Q: What does r²SCAN give for an O atom (bonded to 2 Ga and 1 Zn; 3.03 Å from the defect) at an O vacancy (charge 0; the missing O was bonded to 1 Ga and 2 Zn; nearest metals Zn at 1.6 Å, Ga at 1.7 Å, Zn at 1.8 Å, Zn at 2.7 Å and Zn at 3.3 Å) in InGaZnO4 with an amorphous structure (remark: not checked against measurements; a learned potential made the glass; with the core hole its sign may differ)?
A: The initial-state O 1s core-level binding energy shift relative to the O average in the defect-free film is 0.02 eV and the initial-state chemical shift of the O 1s XPS binding energy from the same atom's defect-free value is 0.13 eV.